Calculated properties

Crystal	Case	Method	Remark	Energy relative to AbC AccA stacking [meV per unit cell]	Perpendicular distance between facing atomic planes of neighbouring layers [angstrom]	Potential step ΔV (upper minus lower vacuum) [mV]
bilayer of GaSe-type GaInS2 (S-Ga-In-S from the bottom) on PtSe2 with its upper layer shifted 5/12 of the cell's long diagonal from AbC CbbC stacking	labels start at the bottom plane, anions in upper case, common lattice imposed by strain, AbC AccA falls at 1/3	r²SCAN+rVV10	not checked against measurements	10.05	3.180	-293.2